ordered Na₁.₅Li₀.₅Te [P-4m2] by rSCAN (remark: doubtful: it includes the strain energy of another functional's geometry) -> formation energy from the elements -1.10 eV per atom
Ba2TiSnS6 [R-3] by GGA-PBEsol -> average electron effective mass 1.89 m0
γ′-Co₃Ti, +0.75% (001) biaxial strain by rSCAN (remark: doubtful) -> theoretical bandgap energy 0.00 eV
Mo₂TiNb₂ [I4/mmm] by PET-OMat-S (machine-learned potential) -> formation energy from the elements -0.02 eV per atom
BiTl₃Se₄ [I4/mmm] by LDA -> elastic constant C33 76.84 GPa, elastic constant C44 11.35 GPa, ν_H 0.359, longitudinal sound velocity v_l (polycrystalline) 2.931 km/s, transverse elastic wave velocity in the polycrystal 1.376 km/s, Θ_D (elastic) 154.6 K
Nb₂TaHfN₄ [P4mm] by r2SCAN+SOC -> formation energy from the elements -1.29 eV per atom
MgCu2SiS3Se [Cm] by MS0 -> V/N 19.3 Å^3/atom
CuAgMo₃Ti₃ [R3] by r²SCAN -> average DOS within approximately ±0.2 eV of the Fermi level 1.020 states/eV per atom